At the transition-state theory on optB88-vdW//r²SCAN+rVV10 level, dicobalt hexacarbonyl tert-butylacetylene adsorbed on amorphous SiO2 with 4.1 OH per nm² (1.45 nm² cell) (remark: not checked against measurements; one patch of a glass that a learned potential made; the slab has a lower form) shows an Arrhenius activation energy of molecular desorption at 250 °C of 1.24 eV, a log10[k_des,mol (s⁻¹)] at 150 °C of 4.7, a log10[k_des,mol (s⁻¹)] at 250 °C of 7.5, a log10[k_des,mol (s⁻¹)] at 350 °C of 9.4 and a log10[k_des,mol (s⁻¹)] at 450 °C of 10.8.